Calculated properties

Si2Te3I2 (P-1), scheme: MBD, parts: molecules
functional: PBE+MBD
V_atom (PBE+MBD): 38.08 Å^3/atom
E_latt (PBE+MBD): 161.8 kJ mol⁻¹